formula  symmetry  system  theory  remark  result
V4K3CsN8  #115  -  GGA-PBEsol  doubtful: the cell and its end members may not have kept one structure  energy of mixing from CsVN2 and KVN2 in the Fd-3m structure -1.071 meV/atom
SnGeSSe3  #156  Sb dopant on a Ge site (next to 6 Se), on 1 of 6 sublattice sites  r2SCAN+D3(BJ)  doubtful  net spin moment of the cell 0.212 μB; largest spin moment on one atom 0.026 μB